DFT results

| compound | case | method | remark | QCC C_Q for Zn-67 [MHz] |
|---|---|---|---|---|
| non-crystalline InGaZnO4 formed by cooling at 3 kelvin per picosecond | Zn atom (bonded to 3 O; to 4 O without the defect; 1.76 Å from the defect) at an O vacancy (charge 0; the missing O was bonded to 2 In, 1 Ga and 1 Zn; nearest metals Ga at 1.5 Å, Zn at 1.8 Å, In at 2.0 Å, In at 2.5 Å and Zn at 3.3 Å) | LAK on r²SCAN geometries | such values missed their lab check; a learned potential made the glass | 21.0 |